Computed values

Task: estimate the PBEsol result for a sheet of Ge$_{3}$S$_{2}$Se$_{4}$ (in the Sn$_{3}$S$_{2}$Se$_{4}$ lattice).
Answer: mean distance to the nearest neighbour 2.544 Å, height between the outermost atoms 2.894 Å and mean distance from the Ge site to its 6 nearest neighbours 2.576 Å